Simulation summary

Formula, Symmetry, Case, Method, Remark, Result
β-ferrous sulfate, -, -, r2SCAN+U and HSE06, -, wavenumber of the highest-lying longitudinal polar phonon 1239 cm-1
barium calcium tantalate, P3̄m1, valence-band holes, r2SCAN+SOC, -, thermopower S with 1e+18 carriers/cm³ at 600 K 814 uV/K; thermopower S with 1e+19 carriers/cm³ at 600 K 616 uV/K; thermopower S with 1e+20 carriers/cm³ at 600 K 417 uV/K; thermopower S with 1e+21 carriers/cm³ at 600 K 219 uV/K
selenium dioxide, P2₁2₁2₁, valence-band holes, r2SCAN+SOC, "The holes are so heavy that they may hop rather than move in bands, which the calculation assumes", thermopower S with 1e+18 carriers/cm³ at 900 K 885 uV/K; thermopower S with 1e+19 carriers/cm³ at 900 K 686 uV/K; thermopower S with 1e+20 carriers/cm³ at 900 K 488 uV/K; thermopower S with 1e+21 carriers/cm³ at 900 K 287 uV/K
LaPt₄In, F4̄3m, -, PBEsol+SOC, -, SC gap 0.29 meV; relative variation of the superconducting energy gap Δ 33 %; λ_L 89 nm; coherence length 150 nm; phonon-enhanced Sommerfeld coefficient 11 mJ/(K² mol of formula units); total DOS at the Fermi level (both spins) 0.46 per eV per atom
calcium pyrotantalate, C2/m, T = 300 K, r²SCAN, -, phonon frequency below which 50% of the heat is carried 46 cm-1; phonon frequency below which 90% of the heat is carried 210 cm-1
Na₆ZnS₄, P6₃mc, T = 300 K, r²SCAN, -, cutoff frequency for 50% of the phonon heat transport in 100 nm grains 50 cm-1; cutoff frequency for 90% of the phonon heat transport in 100 nm grains 153 cm-1
Ca₄PdO₆, R3̄c, valence-band holes, r2SCAN+SOC, -, thermopower S with 1e+18 carriers/cm³ at 600 K 822 uV/K; thermopower S with 1e+19 carriers/cm³ at 600 K 624 uV/K; thermopower S with 1e+20 carriers/cm³ at 600 K 425 uV/K; thermopower S with 1e+21 carriers/cm³ at 600 K 228 uV/K
Cu₂InBS₄, I4̄, -, r²SCAN, signs depend on the cell's orientation, r51 (electronic contribution) 3.31 pm/V; r13 (electronic contribution) 3.37 pm/V; r41 (electronic contribution) 0.04 pm/V; r63 (electronic contribution) 0.04 pm/V
AlTiO₃, P1, -, r2SCAN+U, -, max. phonon frequency 793 cm-1; maximum ω_LO(Γ) 793 cm-1; average phonon wavenumber 431 cm-1; Debye temperature θ_D from the average phonon frequency 827 K; widest phononic band gap 0 cm-1; zero-point vibrational energy 80.2 meV per atom
C₄H₆BCrF₅N₂, C2/c, -, r2SCAN+rVV10 and HSE06, -, wavenumber of the highest-lying longitudinal polar phonon 3143 cm-1
pentaniobium trisilicide, I4/mcm, -, r²SCAN, -, average on-site force constant of Nb 224 N/m; average on-site force constant of Si 220 N/m
ScGeF₇, P2₁/m, CB electrons, r2SCAN+SOC, -, thermopower S with 1e+18 carriers/cm³ at 600 K -698 uV/K; thermopower S with 1e+19 carriers/cm³ at 600 K -500 uV/K; thermopower S with 1e+20 carriers/cm³ at 600 K -302 uV/K; thermopower S with 1e+21 carriers/cm³ at 600 K -112 uV/K
BaHgS₂, Pmc2₁, -, HSE, -, high-frequency dielectric constant ε_∞ 5.76; index of refraction 2.40; birefringence Δn 0.048; sub-bandgap reflectance 0.169; electronic contribution to the polarizability 16.3 Å³ per formula unit
SrAl₂SiO₃N₂, P2₁2₁2₁, T = 600 K, r²SCAN, -, cubic-to-harmonic force ratio in percent at classical thermal displacements 19; % of heat-carrying phonon scattering from 4ph processes 20; wave-like tunneling share of κ_L in percent 50
Ca₂ZnWO₆, C2/m, -, HSE, -, high-frequency dielectric constant ε_∞ 4.18; index of refraction 2.04; birefringence Δn 0.018; sub-bandgap reflectance 0.118; electronic contribution to the polarizability 14.4 Å³ per formula unit
Hf2ZrS6, C2/m, -, r2SCAN+rVV10, -, max. phonon frequency 345 cm-1; maximum ω_LO(Γ) 344 cm-1; average phonon wavenumber 215 cm-1; Debye temperature θ_D from the average phonon frequency 412 K; widest phononic band gap 0 cm-1; zero-point vibrational energy 40.0 meV per atom